Within rVV10, Sn3S2Te4 in P3m1 (remark: without LO-TO splitting) is found to have a highest Γ-point phonon frequency of 188 cm^-1.
GeAsSe in Pnna (+0.75% uniaxial strain along [010]) was studied in r2SCAN+D3(BJ) (remark: without LO-TO splitting), where its highest Γ-point phonon frequency equals 323 cm^-1.
WTa3C4 in Amm2 was studied in PBEsol (remark: without LO-TO splitting), where its highest Γ-point phonon frequency equals 731 cm^-1.
Within PBEsol, Al8P4As3Sb in P3m1 (-0.75% uniaxial strain along [11-20]) (remark: without LO-TO splitting) is found to have a highest Γ-point phonon frequency of 456 cm^-1.
RbSiH2 in C2 (+1% (100) biaxial strain) was studied in r2SCAN (remark: without LO-TO splitting), where its highest Γ-point phonon frequency equals 1937 cm^-1.
CaBiSe3 in C2/m was studied in PBEsol (remark: without LO-TO splitting), where its highest Γ-point phonon frequency equals 208 cm^-1.
Within r2SCAN, InGa3P2Sb2 in Pm (-3% uniaxial deformation along [100]) (remark: without LO-TO splitting) is found to have a highest Γ-point phonon frequency of 349 cm^-1.
Within PET-OMat-S+D3(BJ) (machine-learned potential), TiSHI in R3m (remark: without LO-TO splitting) is found to have a highest Γ-point phonon frequency of 1015 cm^-1.
YRuCu in Imma (+2% biaxial strain in the (001) plane) was studied in PET-OMat-S (machine-learned potential) (remark: without LO-TO splitting), where its highest Γ-point phonon frequency equals 238 cm^-1.
Within PBEsol, Zr2MoPd in P4/mmm (remark: without LO-TO splitting) is found to have a highest Γ-point phonon frequency of 235 cm^-1.
Within PBEsol, Li2InGaSe4 in I-4 (+3% strain along the [001] axis, no transverse cell relaxation) (remark: without LO-TO splitting) is found to have a highest Γ-point phonon frequency of 340 cm^-1.
V4Au2CN in P-3m1 was studied in PET-OMAD-S (machine-learned potential) (remark: without LO-TO splitting), where its highest Γ-point phonon frequency equals 712 cm^-1.
Within PBEsol, CaAl2S4 in Cccm (remark: without LO-TO splitting) is found to have a highest Γ-point phonon frequency of 514 cm^-1.
Sr2CaCu in P4mm was studied in PBEsol (remark: without LO-TO splitting), where its highest Γ-point phonon frequency equals 163 cm^-1.
Ga3In2N4Sb in Imm2 was studied in PBEsol (remark: without LO-TO splitting), where its highest Γ-point phonon frequency equals 652 cm^-1.
Within LDA, NiAs-type titanium monosulfide (-2.4% (10-10) biaxial strain) (remark: without LO-TO splitting) is found to have a highest Γ-point phonon frequency of 397 cm^-1.